Compound & Symmetry & Functional & Result \\
\hline
monoclinic Ba₂CaSnS₄ & P2/m, monoclinic & r2SCAN+rVV10 & nearest neighbours (Ca–S) 2.92 Å; nearest neighbours (Sn–S) 2.97 Å; nearest neighbours (Ba–S) 3.11 Å \\
tetragonal Mn₂FeRh & I4̄m2, tetragonal & r2SCAN meta-GGA & nearest neighbours (Mn–Fe) 2.66 Å; nearest neighbours (Mn–Mn) 2.66 Å; nearest neighbours (Mn–Rh) 2.66 Å \\
D022 ZrAl₃ & I4/mmm, tetragonal & r2SCAN meta-GGA & nearest neighbours (Al–Al) 2.79 Å; nearest neighbours (Zr–Al) 2.79 Å \\
monoclinic YAu₈Ga₂ & C2/m, monoclinic & r2SCAN meta-GGA & nearest neighbours (Au–Ga) 2.66 Å; nearest neighbours (Y–Au) 3.08 Å \\
tetragonal Y₄Rh & I4₁/amd, tetragonal & r2SCAN meta-GGA & nearest neighbours (Y–Rh) 2.65 Å \\
monoclinic Ag₂ZnAl₂ & C2/c, monoclinic & r2SCAN meta-GGA & nearest neighbours (Ag–Zn) 2.71 Å; nearest neighbours (Zn–Al) 2.74 Å \\
La2Au3Ga & Imm2 & r2SCAN meta-GGA & nearest neighbours (Au–Ga) 2.50 Å; nearest neighbours (Au–Au) 2.74 Å; nearest neighbours (La–Au) 3.18 Å \\
wadsleyite-type Co₂SiO₄ & - & r2SCAN+U & nearest neighbours (Si–O) 1.63 Å; nearest neighbours (Co–O) 2.05 Å \\
rhombohedral LaGe₃ & R3̄m, rhombohedral & r2SCAN meta-GGA & nearest neighbours (Ge–Ge) 2.62 Å; nearest neighbours (La–Ge) 3.18 Å \\
monoclinic CaCuScS₃ & P2₁/m, monoclinic & r2SCAN meta-GGA & nearest neighbours (Cu–S) 2.29 Å; nearest neighbours (Sc–S) 2.56 Å; nearest neighbours (Ca–S) 2.85 Å \\
rhombohedral Ta₃V₈Ir & R3m, rhombohedral & r2SCAN meta-GGA & nearest neighbours (V–V) 2.44 Å; nearest neighbours (Ta–V) 2.88 Å; nearest neighbours (V–Ir) 2.89 Å \\
hexagonal CaCo₆P₄ & P6̄m2, hexagonal & r2SCAN meta-GGA & nearest neighbours (Co–P) 2.22 Å; nearest neighbours (Ca–P) 2.75 Å \\
Na3BaYb2BiSb2 & Amm2 & r2SCAN+rVV10 & nearest neighbours (Na–Bi) 3.02 Å; nearest neighbours (Na–Sb) 3.04 Å; nearest neighbours (Yb–Bi) 3.34 Å; nearest neighbours (Na–Ba) 3.48 Å \\
rhombohedral Ra₂NF & R3̄m, rhombohedral & r2SCAN+rVV10 & nearest neighbours (Ra–N) 2.84 Å; nearest neighbours (Ra–F) 3.00 Å \\
hexagonal TiV₆Sn₆ & P6/mmm, hexagonal & r2SCAN meta-GGA & nearest neighbours (V–V) 2.70 Å; nearest neighbours (V–Sn) 2.75 Å; nearest neighbours (Ti–Sn) 2.82 Å \\
orthorhombic Fe₃Ir & Immm, orthorhombic & r2SCAN meta-GGA & nearest neighbours (Fe–Fe) 2.52 Å; nearest neighbours (Fe–Ir) 2.55 Å \\
orthorhombic ZrTi₅Zn₆ & Immm, orthorhombic & r2SCAN meta-GGA & nearest neighbours (Ti–Zn) 2.66 Å; nearest neighbours (Zr–Zn) 2.82 Å \\
Hf2V3Si4 & P21/c & r2SCAN meta-GGA & nearest neighbours (Si–Si) 2.39 Å; nearest neighbours (V–Si) 2.41 Å; nearest neighbours (Hf–Si) 2.67 Å \\
Zn5GaAl6 & P2/m & r2SCAN meta-GGA & nearest neighbours (Zn–Zn) 2.75 Å; nearest neighbours (Al–Al) 2.77 Å; nearest neighbours (Zn–Al) 2.77 Å; nearest neighbours (Ga–Al) 2.80 Å \\
LaNiAuGe2 & P4/nmm & r2SCAN meta-GGA & nearest neighbours (Ni–Ge) 2.35 Å; nearest neighbours (Au–Ge) 2.67 Å; nearest neighbours (La–Ge) 3.22 Å \\
rhombohedral Nd₅Fe₂B₆ & R3̄m, rhombohedral & r2SCAN meta-GGA & nearest neighbours (B–B) 1.81 Å; nearest neighbours (Fe–B) 2.15 Å; nearest neighbours (Nd–B) 2.74 Å; nearest neighbours (Nd–Fe) 3.00 Å \\
tetragonal RuSn₂ & I4/mcm, tetragonal & r2SCAN meta-GGA & nearest neighbours (Ru–Sn) 2.79 Å \\
orthorhombic Y₃Se₂S & Immm, orthorhombic & r2SCAN meta-GGA & nearest neighbours (Y–S) 2.72 Å; nearest neighbours (Y–Se) 2.84 Å \\
triclinic NbPCl₁₀ & P1̄, triclinic & r2SCAN+rVV10 & nearest neighbours (P–Cl) 1.94 Å; nearest neighbours (Nb–Cl) 2.35 Å \\
hexagonal Sr₈ON₃ & P6₃mc, hexagonal & r2SCAN+rVV10 & nearest neighbours (Sr–N) 2.57 Å; nearest neighbours (Sr–O) 2.57 Å \\
Nd2HfS5 & Pnma & r2SCAN meta-GGA & nearest neighbours (Hf–S) 2.54 Å; nearest neighbours (Nd–S) 2.90 Å \\
Sc3Te2Se2 & C2/m & r2SCAN+rVV10 & nearest neighbours (Sc–Se) 2.74 Å; nearest neighbours (Sc–Te) 2.86 Å \\
Eu2B5O9(OH)·H2O & P1 & r2SCAN meta-GGA & nearest neighbours (H–O) 0.97 Å; nearest neighbours (B–O) 1.37 Å; nearest neighbours (Eu–O) 2.50 Å \\
tetragonal BiCrHfO₆ & P4₂nm, tetragonal & r2SCAN+U & nearest neighbours (Cr–O) 1.99 Å; nearest neighbours (Hf–O) 2.06 Å; nearest neighbours (Bi–O) 2.10 Å \\
TmSc3(BO3)4 & P-1 & r2SCAN meta-GGA & nearest neighbours (B–O) 1.37 Å; nearest neighbours (Sc–O) 2.09 Å; nearest neighbours (Tm–O) 2.22 Å \\
tetragonal Hf₄NiIr & I422, tetragonal & r2SCAN meta-GGA & nearest neighbours (Ni–Ir) 2.73 Å; nearest neighbours (Hf–Ni) 2.75 Å \\
monoclinic Sr₂CrPaS₆ & P2₁/c, monoclinic & r2SCAN meta-GGA & nearest neighbours (Cr–S) 2.42 Å; nearest neighbours (Pa–S) 2.61 Å; nearest neighbours (Sr–S) 3.00 Å \\